Computed values

carbon on the oxygen site with added hydrogen near the interface of a-HfO₂ on a-InGaZnO₄, 6.1 Å from interface 1 on the amorphous InGaZnO₄ side
functional: DFT-r2SCAN
remark: one site in one model; shallow levels aren't counted; the passivant doesn't stay bonded at the defect; includes a wider rearrangement of the stack; its depth differs with its charge
thermodynamically stable charge state for all Fermi levels in the gap of amorphous InGaZnO₄: 7 e